Calculated properties

At the PBEsol on HSE06 geometries level, a defect pair of a substitutional Mg impurity at the Ga site and a substitutional F impurity at the N site in wurtzite gallium(III) nitride (charge 0, spin 1/2, about C1 symmetry, nucleus: Ga with 4 N at 1.94 to 1.95 Å, 3.15 Å from the atom with the most spin) (remark: this charge is never the stable one; the isotropic part lacks core polarization) shows an isotropic ⁶⁹Ga hyperfine coupling a of 83.5 MHz and an axial ⁶⁹Ga hyperfine coupling b (A∥ = a + 2b) of 3.01 MHz. According to PBEsol on HSE06 geometries, a defect pair of a substitutional Mg impurity at the Ga site and a substitutional C impurity at the O site in β-gallia (space group C2/m, No. 12) (charge +2, spin 1/2, on the O site with 3 Ga at a mean 1.91 Å and the Ga site with 6 O at a mean 2.00 Å, about C1 symmetry, nucleus: Ga with 3 O at 1.81 to 1.86 Å and 1 C at 2.01 Å, 2.01 Å from the atom with the most spin) (remark: the isotropic part lacks core polarization) has an isotropic ⁶⁹Ga hyperfine coupling a of 91.4 MHz and an axial ⁶⁹Ga hyperfine coupling b (A∥ = a + 2b) of 15.1 MHz. According to DD-PBE0 on HSE06 geometries, a substitutional W impurity at the Ga site in ZB gallium(III) arsenide (charge 0, spin 1/2, about D2d symmetry, nucleus: Ga with 4 As at 2.45 to 2.47 Å, 4.02 Å from the atom with the most spin, mean of 4 alike) (remark: the ground state is unsure; the isotropic part lacks core polarization) has an isotropic ⁶⁹Ga hyperfine coupling a of 145 MHz and an axial ⁶⁹Ga hyperfine coupling b (A∥ = a + 2b) of 6.42 MHz.